Task: estimate the r2SCAN on HSE06 geometries result for a carbon interstitial in monoclinic ZrO2 (charge +1, spin 1/2, about C1 symmetry, nucleus: Zr with 7 O at 2.07 to 2.37 Å and 1 C at 2.34 Å, 2.34 Å from the atom with the most spin) (remark: this charge is never the stable one; the isotropic part is numerically unsure by about 3 MHz; the isotropic part lacks core polarization; in a test radical the isotropic part was over 25% off the all-electron value).
Answer: a_iso(⁹¹Zr) 12.3 MHz